Calculated properties

Sr₂Ir₂In intermetallic (space group Immm, orthorhombic) / DFT-r2SCAN / unscreened Drude plasma energy: 3.57 eV / minimum unscreened plasma energy over polarizations: 2.42 eV / lowest plasmon excitation energy: 11.05 eV / −ε′/ε″ (633 nm): 0.07 / solar absorptance of an opaque sample: 51 % / T_lum (film thickness 10 nm): 32 %
Sr2ScRhO6 (space group Fm-3m) / DFT-r2SCAN / unscreened Drude plasma energy: 2.08 eV / lowest plasmon excitation energy: 0.91 eV / transparency bandwidth above the plasmon resonance: 0.30 eV / solar absorptance of an opaque sample: 78 % / T_lum (film thickness 10 nm): 80 % / mean interband ε″ (800–2500 nm): 0.97
Ba3Gd2O7 (space group I4/mmm) / DFT-r2SCAN / unscreened Drude plasma energy: 2.62 eV / minimum unscreened plasma energy over polarizations: 0.04 eV / lowest plasmon excitation energy: 1.71 eV / interband absorption edge: 0.80 eV / transparency bandwidth above the plasmon resonance: 3.57 eV / −ε′/ε″ (633 nm): 0.80
In₃Se₂ (indium selenide) (space group Fdd2, orthorhombic) / r2SCAN+rVV10 / unscreened Drude plasma energy: 2.41 eV / minimum unscreened plasma energy over polarizations: 1.97 eV / lowest plasmon excitation energy: 13.83 eV / solar absorptance of an opaque sample: 48 % / T_lum (film thickness 10 nm): 22 % / hyperbolic spectral bandwidth Δ(ħω): 0.00 eV
LaMg₃Ge₂ (lanthanum magnesium germanide) (space group C2/m, monoclinic) / DFT-r2SCAN / unscreened Drude plasma energy: 2.85 eV / minimum unscreened plasma energy over polarizations: 2.41 eV / lowest plasmon excitation energy: 13.21 eV / solar absorptance of an opaque sample: 44 % / T_lum (film thickness 10 nm): 22 % / hyperbolic spectral bandwidth Δ(ħω): 0.00 eV
Cu₅InGe (copper indium germanide) (space group P4/mmm, tetragonal) / DFT-r2SCAN / unscreened Drude plasma energy: 7.84 eV / minimum unscreened plasma energy over polarizations: 7.23 eV / lowest plasmon excitation energy: 14.11 eV / −ε′/ε″ (633 nm): 1.2 / solar absorptance of an opaque sample: 26 % / T_lum (film thickness 10 nm): 39 %
CaLaIrPd (space group F-43m) / DFT-r2SCAN / unscreened Drude plasma energy: 2.07 eV / lowest plasmon excitation energy: 10.98 eV / −ε′/ε″ (633 nm): 0.25 / solar absorptance of an opaque sample: 40 % / T_lum (film thickness 10 nm): 29 % / mean interband ε″ (800–2500 nm): 55
CoNi4Rh4 (space group I4/mmm) / DFT-r2SCAN / unscreened Drude plasma energy: 5.48 eV / minimum unscreened plasma energy over polarizations: 5.35 eV / lowest plasmon excitation energy: 23.00 eV / −ε′/ε″ (633 nm): 0.62 / solar absorptance of an opaque sample: 25 % / T_lum (film thickness 10 nm): 15 %
Ca2Mg3Pd (space group R-3m) / DFT-r2SCAN / unscreened Drude plasma energy: 5.22 eV / minimum unscreened plasma energy over polarizations: 5.05 eV / lowest plasmon excitation energy: 10.28 eV / −ε′/ε″ (633 nm): 2.0 / solar absorptance of an opaque sample: 22 % / T_lum (film thickness 10 nm): 51 %
PtZnGa (space group Cm) / DFT-r2SCAN / unscreened Drude plasma energy: 7.36 eV / minimum unscreened plasma energy over polarizations: 6.36 eV / lowest plasmon excitation energy: 15.21 eV / −ε′/ε″ (633 nm): 1.6 / solar absorptance of an opaque sample: 25 % / T_lum (film thickness 10 nm): 37 %
ScZrCoRh intermetallic (space group F4̄3m, cubic) / DFT-r2SCAN / unscreened Drude plasma energy: 4.09 eV / lowest plasmon excitation energy: 13.22 eV / solar absorptance of an opaque sample: 47 % / T_lum (film thickness 10 nm): 27 % / mean interband ε″ (800–2500 nm): 25
La2Pd4AuGa3 (space group P-4m2) / DFT-r2SCAN / unscreened Drude plasma energy: 4.33 eV / minimum unscreened plasma energy over polarizations: 3.27 eV / lowest plasmon excitation energy: 11.55 eV / −ε′/ε″ (633 nm): 0.45 / solar absorptance of an opaque sample: 36 % / T_lum (film thickness 10 nm): 36 %
Sr₃Mg₂Pd₄ intermetallic (space group C2/m, monoclinic) / DFT-r2SCAN / unscreened Drude plasma energy: 4.10 eV / minimum unscreened plasma energy over polarizations: 3.39 eV / lowest plasmon excitation energy: 6.35 eV / −ε′/ε″ (633 nm): 0.58 / solar absorptance of an opaque sample: 39 % / T_lum (film thickness 10 nm): 48 %
PtAgBi₆ intermetallic (space group R3̄, rhombohedral) / r2SCAN+rVV10 / unscreened Drude plasma energy: 4.60 eV / lowest plasmon excitation energy: 13.98 eV / −ε′/ε″ (633 nm): 0.86 / solar absorptance of an opaque sample: 25 % / T_lum (film thickness 10 nm): 18 % / hyperbolic spectral bandwidth Δ(ħω): 0.00 eV
LaMnCuGe₂ (lanthanum manganese copper germanide) (space group I4̄m2, tetragonal) / DFT-r2SCAN / unscreened Drude plasma energy: 3.62 eV / minimum unscreened plasma energy over polarizations: 3.54 eV / lowest plasmon excitation energy: 14.79 eV / solar absorptance of an opaque sample: 50 % / T_lum (film thickness 10 nm): 25 % / hyperbolic spectral bandwidth Δ(ħω): 0.00 eV
Ca₂Ir₂Zn₃In intermetallic (space group Cm, monoclinic) / DFT-r2SCAN / unscreened Drude plasma energy: 3.80 eV / minimum unscreened plasma energy over polarizations: 2.54 eV / lowest plasmon excitation energy: 12.91 eV / −ε′/ε″ (633 nm): 0.54 / solar absorptance of an opaque sample: 38 % / T_lum (film thickness 10 nm): 25 %
Ca2ScPd5Zn2 (space group P4/mbm) / DFT-r2SCAN / unscreened Drude plasma energy: 3.96 eV / minimum unscreened plasma energy over polarizations: 3.32 eV / lowest plasmon excitation energy: 9.17 eV / −ε′/ε″ (633 nm): 0.53 / solar absorptance of an opaque sample: 35 % / T_lum (film thickness 10 nm): 35 %
Sc₂Pd₅Ge (scandium palladium germanide) (space group Pbam, orthorhombic) / DFT-r2SCAN / unscreened Drude plasma energy: 2.94 eV / minimum unscreened plasma energy over polarizations: 2.68 eV / lowest plasmon excitation energy: 10.72 eV / solar absorptance of an opaque sample: 46 % / T_lum (film thickness 10 nm): 20 % / hyperbolic spectral bandwidth Δ(ħω): 0.00 eV
Ca₂Pd₆Sb (calcium palladium antimonide) (space group C2/m, monoclinic) / DFT-r2SCAN / unscreened Drude plasma energy: 4.01 eV / minimum unscreened plasma energy over polarizations: 3.53 eV / −ε′/ε″ (633 nm): 0.36 / solar absorptance of an opaque sample: 40 % / T_lum (film thickness 10 nm): 32 % / hyperbolic spectral bandwidth Δ(ħω): 0.00 eV
MgHf4Pd15 (space group P4/mmm) / DFT-r2SCAN / unscreened Drude plasma energy: 3.35 eV / minimum unscreened plasma energy over polarizations: 2.96 eV / lowest plasmon excitation energy: 9.61 eV / solar absorptance of an opaque sample: 47 % / T_lum (film thickness 10 nm): 10 % / hyperbolic spectral bandwidth Δ(ħω): 0.00 eV
YSc3Mg4 (space group P4/mmm) / DFT-r2SCAN / unscreened Drude plasma energy: 3.62 eV / lowest plasmon excitation energy: 11.76 eV / −ε′/ε″ (633 nm): 0.20 / solar absorptance of an opaque sample: 43 % / T_lum (film thickness 10 nm): 28 % / hyperbolic spectral bandwidth Δ(ħω): 0.00 eV
MgPd₄Ag₃ intermetallic (space group I4/mmm, tetragonal) / DFT-r2SCAN / unscreened Drude plasma energy: 5.47 eV / −ε′/ε″ (633 nm): 0.36 / solar absorptance of an opaque sample: 35 % / T_lum (film thickness 10 nm): 30 % / hyperbolic spectral bandwidth Δ(ħω): 0.00 eV / mean interband ε″ (800–2500 nm): 30
Mg₂AuZn₃ intermetallic (space group Fmmm, orthorhombic) / DFT-r2SCAN / unscreened Drude plasma energy: 7.31 eV / minimum unscreened plasma energy over polarizations: 7.17 eV / lowest plasmon excitation energy: 10.95 eV / −ε′/ε″ (633 nm): 0.55 / solar absorptance of an opaque sample: 22 % / T_lum (film thickness 10 nm): 18 %
Ca₂NiGa₃ intermetallic (space group P6₃/mmc, hexagonal) / DFT-r2SCAN / unscreened Drude plasma energy: 3.85 eV / minimum unscreened plasma energy over polarizations: 3.17 eV / lowest plasmon excitation energy: 13.48 eV / −ε′/ε″ (633 nm): 0.27 / solar absorptance of an opaque sample: 40 % / T_lum (film thickness 10 nm): 27 %